{"formula": "fluorite-type BaF2", "xc": "r²SCAN", "Ba 5p orbital occupancy per atom": 5.9, "mean energy of the filled barium 5p states measured from the valence band edge [eV]": -8.04, "F 2p orbital occupancy per atom": 5.8, "mean energy of the filled fluorine 2p states measured from the valence band edge [eV]": -0.58}
{"formula": "monoclinic Fe2Ni8In", "sg": "C2/m", "xc": "r²SCAN", "Fe 3d contribution to N(E_F) in states per eV per Fe atom": 0.45, "Ni 3d contribution to N(E_F) in states per eV per Ni atom": 0.66, "In 5s contribution to N(E_F) in states per eV per In atom": 0.063, "In 5p contribution to N(E_F) in states per eV per In atom": 0.27}
{"formula": "rhombohedral Y3MoO6", "sg": "R-3", "xc": "r2SCAN+U", "K_0 [GPa]": 159}
{"formula": "rhombohedral Mg2Cu9In", "sg": "R-3m", "xc": "r²SCAN", "volume-normalized absorption cross section of a small nanosphere in water (400–700 nm) [μm²/μm³]": 22, "volume-normalized absorption cross section of a small nanosphere in water (700–1350 nm) [μm²/μm³]": 1.5}
{"formula": "CsBeInI4", "sg": "P21/m", "xc": "r2SCAN+rVV10", "Cs 5p orbital occupancy per atom": 6.0, "mean energy of the filled cesium 5p states measured from the valence band edge [eV]": -8.14, "In 5s orbital occupancy per atom": 2.0, "mean energy of the filled indium 5s states measured from the valence band edge [eV]": -2.66, "In 5p orbital occupancy per atom": 0.9, "I 5p orbital occupancy per atom": 5.3}
{"formula": "monoclinic ordered LiSn0.5Ge0.5Se2", "sg": "Cm", "xc": "r2SCAN + SOC", "spin-orbit-induced spin splitting in the valence band [meV]": 90, "conduction band spin-splitting energy [meV]": 21}
{"formula": "monoclinic Au8Zn2Ga", "sg": "C2/m", "xc": "r²SCAN", "interband ε_2 averaged over 800–2500 nm": 46}
{"formula": "triclinic PtB2S4O16", "sg": "P-1", "xc": "r2SCAN+rVV10", "electron effective mass m_n* (density of states) [m₀]": 27, "electron effective density of states (Nc) at 300 K [per cm³]": 3.5e+21, "CB1–CB2 separation [eV]": 2.25, "valence-band hole effective mass [m₀]": 31, "hole density-of-states effective mass [m₀]": 20, "hole effective density of states (Nv) at 300 K [per cm³]": 2.2e+21}
{"formula": "Ti3SnCN", "sg": "P-3m1", "xc": "r²SCAN", "C 2p orbital occupancy per atom": 3.4, "barycentre of the filled part of the C 2p band referenced to the Fermi energy [eV]": -3.63, "N 2p orbital occupancy per atom": 4.2, "barycentre of the filled part of the N 2p band referenced to the Fermi energy [eV]": -5.59}
{"formula": "tetragonal TiPt6Sb", "sg": "P4/mmm", "xc": "r²SCAN", "unscreened intraband plasma energy [eV]": 2.78, "minimum Drude plasma frequency over polarization directions [eV]": 2.65, "lowest plasmon excitation energy [eV]": 12.98, "solar absorptance α_s (opaque) [%]": 42, "daylight transmission at 10 nm thickness [%]": 12, "width of the hyperbolic frequency range [eV]": 0.00}
{"formula": "cubic Fr2ReCl6", "sg": "Fm-3m", "xc": "r2SCAN+rVV10", "first-neighbor distance r(Re–Cl) [Å]": 2.37, "first-neighbor distance r(Fr–Cl) [Å]": 3.66}
{"formula": "Ni15RhZn4", "sg": "P4/mmm", "xc": "r²SCAN", "magnetic moment on the rhodium atom [μ_B]": 0.80}
{"formula": "tetragonal CaPt4In6", "sg": "I-42m", "xc": "r²SCAN", "electronic density of states at the Fermi level N(E_F) [per eV per atom]": 0.45}
{"formula": "C16H20S2", "sg": "C2221", "xc": "r2SCAN+rVV10", "sulfur electric field gradient (V_zz) [×10²¹ V/m²]": -26.8, "asymmetry parameter η of the S EFG tensor": 0.71, "unsigned quadrupole coupling constant (QCC) of S [MHz]": 45.1, "max. NQR freq. (S) [MHz]": 24.3}
{"formula": "tetragonal Ca3ScGa4", "sg": "P4/mmm", "xc": "r²SCAN", "formation energy per atom [eV atom⁻¹]": -0.52}
{"formula": "orthorhombic K4SrP2S8", "sg": "Ibam", "xc": "r2SCAN+rVV10", "c-axis electron effective mass [m₀]": 1.8, "electron m* (∥ b) [m₀]": 3.0, "effective mass of electrons along the crystallographic a axis [m₀]": 5.1}